| formula | space group | case | theory | remark | result | measured |
|---|---|---|---|---|---|---|
| monoclinic TlInF3 | C2/m, no. 12 | (010) surface plane, film 8.7 angstroms in thickness | HISS | - | theoretical band gap 3.6 eV | - |
| Zr3Au2Zn4 | - | film with its surfaces parallel to the (001) planes, film thickness ca. 14 Å, Miller–Bravais indices {10-11} in the hexagonal parent, Mg substitution at the outermost Zn positions | DFT-r2SCAN | - | theoretical band gap 0.0 eV | - |
| trigonal Nb12Ga6B5C | P-31m, no. 162 | - | SevenNet-l3i5 (machine-learned potential) | - | shear modulus (Hill average) 60.17 GPa; Young's modulus (Hill average) 161.8 GPa; highest zone-centre vibration of the computed cell 607.2 cm⁻¹; energy of mixing from Nb2GaC and Nb2GaB in the P63/mmc structure -3.100 meV/atom; Poisson's ratio (Hill average) 0.344; longitudinal speed of sound in a polycrystal 5.916 km/s | - |
| Y4Rh3Au | P4/mmm | neutral Y-on-Rh antisite (site 2 of 2), 32-atom cell | DFT-PBEsol | - | density of states within about 0.4 eV of the Fermi level 0.642 states/eV per atom | - |
| cubic V3Ga2N | P4132, no. 213 | C_N defect, 25% C doping | DFT-r2SCAN | - | lattice constant a 6.569 Å; mean distance from the doped site to its 6 nearest neighbours 2.069 Å; change in volume per atom 0.526 % | - |
| monoclinic BaCa3Al8 | Cm, no. 8 | - | r2SCAN+SOC | - | density of states within about 0.4 eV of the Fermi level 0.474 states/eV per atom | - |
| CeSi2 | I41/amd | (110) surface, 7.1 Å film | DFT-PBEsol | - | work function 3.7 eV | - |
| rhombohedral Zr2WMo3 | R-3m, no. 166 | Nb_W defect, 1/4 substitution | mBEEF | - | density of states within about 0.4 eV of the Fermi level 0.626 states/eV per atom | - |
| hexagonal Sc3PtGa5 | P-62m, no. 189 | (10-10) surface plane, film 11.4 angstroms in thickness | DFT-r2SCAN | - | mean distance to the nearest neighbour 2.631 Å; distance between the film's outermost nuclei 10.26 Å; shortest distance between two atoms 2.543 Å | - |
| tetragonal ScRuCoP2 | I-4m2, no. 119 | - | DFT-PBEsol | - | formation energy -1.0 eV per atom | - |
| 2H-niobium diselenide | - | Ge_Se defect, 1/16 substitution | HISS | doubtful: the cells may differ in a second way, such as a distortion that only some of them made, so their differences needn't come from the stated change | density of states within about 0.4 eV of the Fermi level 0.358 states/eV per atom | - |
| hexagonal CoNi | P-6m2, no. 187 | - | DFT (LDA) | doubtful | magnetocrystalline anisotropy (positive for an easy axis) 0.068 meV/atom; magnetocrystalline anisotropy per volume (positive for an easy axis) 1.048 MJ/m³ | Co0.5Ni0.5 (alloy, Fm-3m): magnetic anisotropy constant -0.0108 MJ/m³ (293 K, K1; composition in %) |
| monoclinic Sc4SnSbTe2 | P2/m, no. 10 | Br_Te defect (site 1 of 2), 12.5% Br doping | DFT-HSE06 | - | density of states within about 0.4 eV of the Fermi level 0.319 states/eV per atom | - |
| wurtzite-derived beryllium silicon nitride | - | In_Si defect, 1/8 substitution | DFT-PBEsol | doubtful: the cell isn't fully relaxed | net spin moment of the cell 0.879 μB; largest spin moment on one atom 0.139 μB | - |
| TaRh2 | - | film with its surfaces parallel to the (001) planes, roughly 12 Å in thickness, outermost Rh sites occupied by Ni | DFT-PBEsol | - | density of states within about 0.2 eV of the Fermi level 0.531 states/eV per atom | - |
| FePt3Ni4 | Immm | (010) surface, 9.4 Å film | r2SCAN+rVV10 | doubtful | spin polarisation near the Fermi level -73.58 % | - |
| tetragonal PtNiAl2 | I-4m2, no. 119 | Fe_Pt defect, 1/9 substitution | MACE-MPA-0 (machine-learned potential) | - | substitution energy 1.6 eV | - |
| tetragonal FePt5Zn4 | P4/mmm, no. 123 | (110) surface plane, film 7.9 angstroms in thickness | DFT-PBEsol | - | surface energy 2.0 J/m² | - |
| tetragonal RhCo | I41/amd, no. 141 | (001) surface plane, film 12.9 angstroms in thickness | DFT-PBEsol | - | density of states within about 0.2 eV of the Fermi level 1.710 states/eV per atom; spin polarisation near the Fermi level -16.28 %; largest spin moment on one atom 1.807 μB | - |
| rhombohedral LaAu4ZnAl2 | R-3m, no. 166 | Cu_Zn defect, 1/4 substitution | DFT-r2SCAN | - | density of states within about 0.4 eV of the Fermi level 0.370 states/eV per atom | - |
| rhombohedral MgZn3Ge2O8 | R-3m, no. 166 | - | rigid-ion Morse (force field) | - | transverse speed of sound in a polycrystal 3.939 km/s; elastic Debye temperature 604.4 K | - |
| Sr3CaSn2O8 | Amm2 | - | DFT-r2SCAN | - | volume 15 Å³ per atom | - |
| monoclinic Co2Pt2Ni5 | C2/m, no. 12 | - | EAM (force field) | - | volume 11 Å³ per atom | - |
| tetragonal BaSc2O4 | I41/amd, no. 141 | Br_O defect, 1/16 substitution | mBEEF | - | net spin moment of the cell 0.999 μB; largest spin moment on one atom 0.305 μB | - |
| rhombohedral Y6IrO12 | R-3, no. 148 | neutral O_i defect, 38-site supercell | DD-PBE0 | - | theoretical widest gap near the Fermi level 2.697 eV; theoretical gap between filled and empty levels 1.974 eV; net spin moment of the cell 6 μB; largest spin moment on one atom 1.435 μB | - |
| hexagonal Fe6Al2B | P-62m, no. 189 | - | DFT-r2SCAN | - | density of states within about 0.4 eV of the Fermi level 0.499 states/eV per atom; spin polarisation near the Fermi level -52.58 %; largest spin moment on one atom 2.626 μB | - |
| cadmium silicon phosphide chalcopyrite | - | Mn_Cd defect, 1/10 substitution | DFT-r2SCAN | - | theoretical widest gap near the Fermi level 1.385 eV; theoretical gap between filled and empty levels 1.385 eV | undoped CdSiP2 (chalcopyrite, I-42d): band gap 2.2 eV (298 K) |
| LuRe2 | P63/mmc | - | DFT-HSE06 | - | density of states within about 0.4 eV of the Fermi level 0.509 states/eV per atom | - |
| orthorhombic Li2AgAsSe2S2 | Fmm2, no. 42 | - | vdW-DF-C09 | - | volume 22 Å³ per atom | - |
| Cd3Zn2S5 | - | film with its surfaces parallel to the (100) planes, thickness ≈ 8 Å, indexed as {110} in the underlying cubic cell, O substituted for the outermost S | DFT-r2SCAN | - | electron affinity 4.3 eV | - |
| tetragonal FrCdP | P4/nmm, no. 129 | (100) surface plane, film 11.2 angstroms in thickness | DFT-PBEsol | - | electron affinity 2.8 eV | - |
| monoclinic MgSn2 | C2/m, no. 12 | - | BLYP | doubtful: it includes the strain energy of another functional's geometry | formation energy 0.1 eV per atom | - |